r2SCAN+rVV10 predicts that In(NH3)F3 (Aem2) has a hole density-of-states effective mass of 7.7 m_e, a Nv at 300 K of 5.4e+20 per cm³ and a VB1–VB2 splitting of 0.15 eV.
r2SCAN+rVV10 predicts that YTeAt (Pmmn) has a hole density-of-states effective mass of 0.74 m_e, a Nv at 300 K of 1.6e+19 per cm³ and a VB1–VB2 splitting of 0.02 eV.